Calculated properties

formula; system; theory; remark; result
amorphous SiO2 with 4.1 Si-CH3 per nm²; "O atom (in C3H6O2; bonded to H and C; donating an H bond to O) of reacted EtCOOH (turned into C4H9O2 (with CH3 from the slab, on Si)), coverage 0.69 per nm²"; HSE06 ΔSCF on r²SCAN+rVV10 geometries; "its lab check passed, but had no case like this; one small patch, and a learned potential made the glass; other products may be lower"; "O 1s core ionization energy (relative to the vacuum level of the surface with no adsorbate, calibrated using one experimental peak) 537.91 eV; oxygen 1s core-electron binding energy shift (ΔCEBE) from the same level in the substrate 0.63 eV"
0.5 ML O(3-fold hollow)/Mo(110)-(2×1); "surface O atom (bonded to 3 Mo, and to Si of the adsorbate; 0.3 Å above the adsorbate-free surface's top heavy atom) beside reacted SiMe3(OMe) (split into C3H9Si (on O) and CH3O (on Mo)), surface coverage 0.89 nm⁻²"; r²SCAN ΔSCF on r²SCAN+rVV10 geometries; "its lab check passed, but had no case like this; other products may be lower"; Fermi-referenced O 1s XPS binding energy calibrated to a single measured peak 531.44 eV
OH-terminated amorphous Al2O3 (7.2 OH nm⁻²); "surface O atom (bonded to H and 2 Al; donating an H bond to O; 2.5 Å below the adsorbate-free surface's top heavy atom) beside intact adsorbed SiF2, surface coverage 0.90 nm⁻²"; HSE06 ΔSCF on r²SCAN+rVV10 geometries; "its lab check passed, but had no case like this; one small patch, and a learned potential made the glass; the surface is metastable, as it has a lower form; a bond of the surface opens"; "O 1s core ionization energy (relative to the vacuum level of the surface with no adsorbate, calibrated using one experimental peak) 538.07 eV; oxygen 1s core-electron binding energy shift (ΔCEBE) from the same level in the substrate 2.07 eV"
Si0.5Ge0.5(100)-2×1 with 1 ML of H (one on every dimer atom); "O atom (in C5H11O2; bonded to H and C) of reacted tBuCOOH (turned into C5H11O2 (with H from the slab, on Si)), surface coverage 0.82 nm⁻²"; r²SCAN ΔSCF on r²SCAN+rVV10 geometries; "one random arrangement of the alloy; other products may be lower"; O 1s core ionization energy (relative to the vacuum level of the surface with no adsorbate, calibrated using one experimental peak) 537.44 eV
fluorinated anatase TiO2(101), with 5.2 terminal F and 5.2 bridging F per nm²; "surface O atom (bonded to 3 Ti; 3.4 Å below the surface's top heavy atom; one of 6 alike)"; PBEsol ΔSCF on r²SCAN+rVV10 geometries; its lab check passed, but had no case like this; "O 1s XPS binding energy on the vacuum scale with single-line experimental calibration 537.24 eV; oxygen 1s core-electron binding energy shift (ΔCEBE) from the same level in the substrate -0.02 eV"
bare (-111) surface of monoclinic HfO2; "surface O atom (bonded to 2 Hf, and to C of the adsorbate; level with the adsorbate-free surface's top heavy atom) beside intact adsorbed CO2, surface coverage 0.76 nm⁻²"; PBEsol ΔSCF on r²SCAN+rVV10 geometries; its lab check passed, but had no case like this; "O 1s core ionization energy (relative to the vacuum level of the surface with no adsorbate, calibrated using one experimental peak) 537.20 eV; oxygen 1s core-electron binding energy shift (ΔCEBE) from the same level in the substrate 1.55 eV"
amorphous HfO2 layer between (001)-oriented Ti3AlC electrodes; "O atom (bonded to 3 Hf at 1.98 to 2.27 Å; 4.3 Å into the amorphous HfO2 from the electrode's outer plane) in a stack"; r²SCAN ΔSCF; "atoms' shifts narrowly missed their lab check; one small model of the interface; the stack's own moments are left out; the oxide's binding energies are probably too high"; XPS binding energy of O 1s with respect to the Fermi level, calibrated to a single experimental line 531.09 eV
Ru(0001)-(2×2) with 0.25 ML of O in hcp sites; "O atom (bonded to H and S; donating an H bond to O) of intact adsorbed MeSO3H, surface coverage 0.99 nm⁻²"; PBEsol ΔSCF on r²SCAN+rVV10 geometries; "its lab check passed, but had no case like this; at best metastable, as a reacted form is lower"; Fermi-referenced O 1s XPS binding energy calibrated to a single measured peak 532.98 eV
hydroxylated (-111) face of monoclinic-phase ZrO2 bearing 4.5 bridging OH groups per square nanometer; "surface O atom (bonded to H and 2 Zr; 0.3 Å below the surface's top heavy atom; one of 3 alike)"; r²SCAN ΔSCF on r²SCAN+rVV10 geometries; its lab check passed, but had no case like this; "O 1s XPS binding energy on the vacuum scale with single-line experimental calibration 536.22 eV; oxygen 1s core-electron binding energy shift (ΔCEBE) from the same level in the substrate 1.56 eV; ΔBE_initial(O 1s) vs. substrate peak 0.45 eV; final-state (screening) contribution to the O 1s binding energy shift from the substrate line 1.11 eV"
monoclinic ZrO2(010) between TiN(001) electrodes with 5.5 more O per nm²; "O atom (bonded to 3 Ti at 1.88 to 2.05 Å; bonded to the added Ti; 1.8 Å into the monoclinic ZrO2(010) from the electrode's outer plane) at Ti on Zr's site (3.0 Å into the monoclinic ZrO2(010) from the electrode's outer plane) in a stack"; LAK ΔSCF on r²SCAN geometries; "atoms' shifts narrowly missed their lab check; one small model of the interface; the oxide's binding energies are probably too high"; XPS binding energy of O 1s with respect to the Fermi level, calibrated to a single experimental line 529.89 eV
pristine NiSi(010) in the Pnma setting with b as the smallest lattice parameter; "O atom (in OH; bonded to H, and to Si of the surface; accepting an H bond from O) of reacted H2O2 (split into 2 × OH (on Si)), surface coverage 0.89 nm⁻²"; PBEsol ΔSCF on r²SCAN+rVV10 geometries; "its lab check passed, but had no case like this; the thin slab distorts; the surface is metastable, as it has a lower form; other products may be lower"; Fermi-referenced O 1s XPS binding energy calibrated to a single measured peak 532.08 eV
Si(100)(2×1) with 0.5 ML OH and 0.5 ML H paired on each dimer, with OH confined to one side of the row; "surface O atom (bonded to H and Si, and to Al of the adsorbate; 0.1 Å above the adsorbate-free surface's top heavy atom) beside reacted AlMe3 (split into C2H7AlO (with OH from the slab, on O) and CH3 (on Si)), surface coverage 0.85 nm⁻²"; HSE06 ΔSCF on r²SCAN+rVV10 geometries; "its lab check passed, but had no case like this; other products may be lower"; O 1s core ionization energy (relative to the vacuum level of the surface with no adsorbate, calibrated using one experimental peak) 538.00 eV